DFT results

crystal, case, method, remark, result
"native oxide of Co metal (wurtzite CoO(0001) model, 5.7 bridging OH groups per nm²)", "reaction Ru(tmm)(CO)3 → Ru(tmm)(CO)2* + CO (Ru(tmm)(CO)3 = tricarbonyl(trimethylenemethane)ruthenium) at a full inhibitor layer of 3-hexyne (bound by hexyne + H* → C6H11*; 2.8 per nm²), less one molecule per cell,, 1.40 nm² supercell", r2SCAN+rVV10, an unconfirmed saddle, q_Bader of the reacting O atom at the transition state -1.20 e; q_Bader of the reacting Ru atom at the transition state 0.91 e; q_Bader of the reacting C atom at the transition state 0.91 e
"Si0.5Ge0.5(100) surface with each dimer's Si bearing OH and its Ge bearing H, on alternate sides of the dimer row", "full inhibitor layer of aniline (bound by aniline → C6H6N* + H*, opening a bond of the surface), 1.22 nm² supercell, coverage of 3.3 molecules/nm²", HSE06-D3(BJ)//r2SCAN+rVV10, r2SCAN+rVV10 missed its lab check on layers' densities and losses; this layer may not form, mean energy of reaction per molecule -0.66 eV
"disordered RuO2 layer on Ru(0001), with 3.8 OH per nm² (a model of ruthenium's native oxide)", "reaction MoCl5 → MoCl4* + Cl* at a full inhibitor layer of aniline (bound by aniline + OH* → C6H6N* + H2O; 3.8 per nm²), 1.57 nm² cell", optB88-vdW//r2SCAN+rVV10, not checked against measurements; its electronic state is in doubt; one patch of a glass that a learned potential made, "reaction energy before product desorption, relative to the separated reactants -0.88 eV"
"H-terminated Si(100)-(2×1), one H per surface dimer atom", "reaction MoOCl4 → MoOCl3* + Cl* (opening one of the surface's Si-Si bonds), lateral cell area 1.18 nm², under 10 Pa of gas", transition-state theory on rev-vdW-DF2//r2SCAN+rVV10, "this method missed its lab check on sticking probabilities; a higher saddle may lie on the way; a spin crossing wasn't calculated; an electron probably moves on adsorption; an unconfirmed saddle; from a constrained structure, not a true saddle; its electronic state is in doubt; the path was followed in a higher electronic state", decadic logarithm of the rate coefficient in s⁻¹ for reaction out of the adsorbed state at 250 °C 2.5
hydroxylated m-ZrO2(-111) surface (4.5 bridging OH/nm²), "reaction Ru(C6H6)(chd) → Ru(C6H6)* + chd (Ru(C6H6)(chd) = (benzene)(1,3-cyclohexadiene)ruthenium), lateral cell area 1.33 nm², under 10 Pa of gas", transition-state theory on r2SCAN+rVV10, not checked against measurements, −kB d ln k_des/d(1/T) of the gaseous product at 250 °C 0.55 eV; log10 of the pre-exponential of the product desorption step in s⁻¹ at 250 °C 16.6; log10(k_des/s⁻¹) of the gaseous product at 250 °C 11.2
clean W(110), "reaction C7H18NSi* + H2O → SiMe3(NEt2) + OH* at a full inhibitor layer of (diethylamino)trimethylsilane (bound by SiMe3(NEt2) → SiC7H18N* + ½ H2; 2.0 per nm²), 1.48 nm² supercell", optB88-vdW//r2SCAN+rVV10, r2SCAN+rVV10 missed its lab check on layers' densities and losses, "transition-state energy relative to the adsorbed state 0.83 eV; transition-state energy relative to the separated reactants 0.58 eV; reaction energy before product desorption, relative to the separated reactants -1.14 eV; E(separated products) − E(separated reactants) -0.09 eV; reaction energy from the separated reactants to the separated products, with the surface annealed -0.16 eV; desorption energy of the gaseous by-product 1.05 eV"
clean Mo(110), "reaction C5H14NSi* → CH2* + C4H12NSi* at a full inhibitor layer of (dimethylamino)trimethylsilane (bound by SiMe3(NMe2) → SiC5H14N* + ½ H2; 2.0 per nm²), 1.54 nm² supercell", transition-state theory on rev-vdW-DF2//r2SCAN+rVV10, "r2SCAN+rVV10 missed its lab check on layers' densities and losses; faster ways of decomposing weren't searched; the product can fall back, so it assumes a further step that takes 1 s; the products may lie far above their lowest places; with estimated vibrations", "log₁₀ of the net reaction rate per surface site (s⁻¹) at 150 °C, side reactions ignored 3.1; log₁₀ of the net reaction rate per surface site (s⁻¹) at 250 °C, side reactions ignored 2.3; log₁₀ of the net reaction rate per surface site (s⁻¹) at 350 °C, side reactions ignored 1.8; log₁₀ of the net reaction rate per surface site (s⁻¹) at 450 °C, side reactions ignored 1.4"
clean Pt(111), "reaction Ru(acac)2(CO)2 → Ru(acac)2(CO)* + CO* (Ru(acac)2(CO)2 = bis(acetylacetonato)dicarbonylruthenium), 1.67 nm² supercell", rev-vdW-DF2//r2SCAN+rVV10, r2SCAN+rVV10 missed its lab check on barriers; its electronic state is in doubt, transition-state energy relative to the separated reactants -1.47 eV